Mn2FeB2 (Cmmm) by r2SCAN meta-GGA => density 6.96 g/cm^3, energy relative to competing phases 102 meV per atom, cohesive energy Ec 4.97 eV atom⁻¹, density of states at the Fermi level 0.39 per eV per atom
HfTa2 (I4/mmm) by r2SCAN meta-GGA => density 15.37 g/cm^3, energy relative to competing phases 103 meV per atom, cohesive energy Ec 7.33 eV atom⁻¹, density of states at the Fermi level 1.22 per eV per atom
Ta8ZnAl (P4/mmm) by r2SCAN meta-GGA => density 14.80 g/cm^3, energy relative to competing phases 64 meV per atom, cohesive energy Ec 6.89 eV atom⁻¹, density of states at the Fermi level 0.73 per eV per atom
ScZr5Al2 (P4/mmm) by r2SCAN meta-GGA => density 5.49 g/cm^3, energy relative to competing phases 14 meV per atom, cohesive energy Ec 5.24 eV atom⁻¹, density of states at the Fermi level 0.89 per eV per atom